Simulation summary

| Compound | Symmetry | System | Method | Seebeck coefficient at 900 K (doping 1e+18 per cm³) [μV/K] | Seebeck coefficient at 900 K (doping 1e+19 per cm³) [μV/K] | Seebeck coefficient at 900 K (doping 1e+20 per cm³) [μV/K] |
|---|---|---|---|---|---|---|
| KBPO4F | Cc, No. 9 | CB electrons | HSE06 + SOC | -561 | -364 | -178 |
| Ba2CdB6O12 | R-3, No. 148 | CB electrons | r2SCAN + SOC | -564 | -366 | -180 |